First-principles data

Calculations on Zr2PtS6 (space group C2/m) with rev-vdW-DF2 yield a V/N of 21.6 Å³/atom.